Simulation summary

Q: What does SevenNet-l3i5 (machine-learned potential) give for monoclinic BiSbAsPO8 [Pm, no. 6] (remark: doubtful: the cell and its end members may not have kept one structure)?
A: The excess enthalpy over a mechanical mixture of Pm BiSbAs2O8 and Pm BiSbP2O8 is 9.200 meV per atom.